Calculated properties

Br2CaINa (C2/m) / r2SCAN+rVV10 / max(⟨m_e*⟩, ⟨m_h*⟩) 15.91 m_e / mean effective mass ratio max(m_e*, m_h*)/min(m_e*, m_h*) 19.94